| formula | symmetry | system | method | remark | calculated width of the largest electronic gap close to EF [eV] | measured |
|---|---|---|---|---|---|---|
| monoclinic S3Zr | P2_1/m | gallium replacing zirconium (GaZr), 1 in 8 | HSE | doubtful | 0.834 | undoped S3Zr (monoclinic, P21/m): optical gap 2.17 eV (single crystal, optical transmission) |